Calculated properties

## first activated complex formed as HBr splits the aluminum–phosphorus bond of AlCl2(H2O)-PH2 (a cluster mimicking AlP) in aqueous solution, 3 further explicit waters, etchant at 1 mol/L, its parts already together, a path on which the metal first binds the new group; at this point: H transfer
B3LYP-D4/C-PCM results
Al-P bond distance (bond to the leaving group): 2.367 angstrom
magnitude of the imaginary wavenumber: 1135 cm⁻¹

## the gas-phase protolysis AlH(CH3)2 + PH3 → Al(CH3)2(PH2) + H2
ωB97X-D3(BJ) results
new Al–P bond length in the first product: 2.32 angstrom
Mayer's bond order for the new aluminum-phosphorus bond in the first-listed product: 1.06
Al Hirshfeld charge (first product): 0.52 e
new H-H bond length (product 2): 0.76 angstrom
bond order (Mayer) of the H-H bond created in the second product: 1.00

## TS3 structure on the Al–P cleavage pathway of Al(OH)2(H2O)-PH2 (a molecular model of AlP) reacting with HBr in water, 3 further explicit waters, etchant at 1 mol/L, its parts already together, a path on which the metal first binds the new group; at this point: Al-P breaks
B3LYP-D4/C-PCM results
Al-P bond distance (bond to the leaving group): 3.016 angstrom
magnitude of the imaginary wavenumber: 83 cm⁻¹